- amorphous indium zinc oxide with an atomic In:Zn ratio of 5:1, O atom (bonded to 3 In; 3.54 Å from the defect) at an O vacancy (charge +2; the missing O was bonded to 4 In; nearest metals In at 2.3 Å, In at 2.7 Å, In at 2.7 Å, In at 2.8 Å and In at 3.4 Å): HSE06 on r2SCAN geometries (remark: such values missed their lab check; a learned potential made the glass) electric quadrupole coupling constant C_Q of the O-17 nucleus 4.38 MHz
- (CH3)2NNH2(ads) → N(CH3)2(ads) + NH2(ads) on Cl-covered Ru(0001), initial Cl coverage 5.9 atoms nm⁻², 1.02 nm² cell: r2SCAN+rVV10//rev-vdW-DF2 (remark: the same calculation in rev-vdW-DF2 missed its lab check on clean surfaces' barriers; any barrier to entering the layer is left out) transition-state energy referenced to the vapor-phase reactant -0.96 eV